Calculated properties

With r2SCAN, we obtain for KCuSe (potassium copper selenide) (space group P4/nmm) a net magnetic moment μ of 0.00 μ_B/atom.
With PBE, we obtain for cubic perovskite RbYbF3 a net magnetic moment μ of 0.02 μ_B/atom.
Calculations on Cs2NaInF6 double perovskite with HSE06 yield a net magnetic moment μ of 0.00 μ_B/atom.
With r2SCAN+U, we obtain for Mn2V3O8 (space group C2/m) a net magnetic moment μ of 1.00 μ_B/atom.
Calculations on Y3Mn3Ga2Si (yttrium manganese gallium silicide) (space group P-62m) with r2SCAN yield a net magnetic moment μ of 0.00 μ_B/atom.
Calculations on NiRhF7 (nickel rhodium fluoride) (space group C2/m) with r2SCAN+U yield a net magnetic moment μ of 0.00 μ_B/atom.
With r2SCAN+U, we obtain for Li2VO3 (lithium vanadium oxide) (space group C2/m) a net magnetic moment μ of 0.00 μ_B/atom.
Calculations on MgMn3As2 (space group P4/nmm) with r2SCAN yield a net magnetic moment μ of 0.49 μ_B/atom.
With HSE06, we obtain for Sr3N2Te (space group Pnma) a net magnetic moment μ of 0.00 μ_B/atom.
With r2SCAN+rVV10, we obtain for AuAt2Cl (space group Cm) a net magnetic moment μ of 0.00 μ_B/atom.
With r2SCAN+D4, we obtain for CuAu3I4 (copper gold iodide) (space group C2/m) a net magnetic moment μ of 0.00 μ_B/atom.
Calculations on Hf2TaB4N (space group P63/mmc) with r2SCAN yield a net magnetic moment μ of 0.00 μ_B/atom.